- Nb2VRe (space group No. 10), uniaxial [010] strain of +2%: PBEsol volume 15.6 A^3/atom